The (1 1 0) face of aluminum vanadium oxide (AlV$_{2}$O$_{4}$) in I4$_{1}$/amd, no. 141 (top layer a half-occupied layer of Al, then V$_{2}$O$_{4}$) was studied in r2SCAN, where its outward shift δz of outer Al atoms with respect to mid-slab equals 0.04 Å.
Within r2SCAN, the (0 0 1) face of intermetallic Zr$_{6}$Zn$_{5}$Ga in Immm, no. 71 (top layer Zr$_{2}$Zn$_{2}$, then Zr$_{2}$ZnGa) is found to have an outward shift δz of outer Zr atoms with respect to mid-slab of -0.02 Å.
Within r2SCAN+rVV10, the (1 0 0) face of NaCl-type manganese telluride (top layer MnTe, then MnTe) is found to have an outward shift δz of outer Te atoms with respect to mid-slab of 0.15 Å and an outward shift δz of outer Mn atoms with respect to mid-slab of -0.20 Å.
Within r2SCAN+rVV10, the (1 0 0) face of intermetallic Na$_{2}$AuBi in Cmcm, no. 63 (top layer Na, then AuBi) is found to have an outward shift δz of outer Na atoms with respect to mid-slab of -0.20 Å.